Computed values

* cubic InPd3Sc4 in Im-3m: r2SCAN meta-GGA volume 19 Å³/atom